compound, functional, VBO (FeAs2 relative to Rb2HgO2) [eV], CBO (FeAs2 relative to Rb2HgO2) [eV]
Pnnm FeAs2(101) on I4/mmm Rb2HgO2(001), r²SCAN+rVV10 with HSE06 band edges, 0.33, -1.74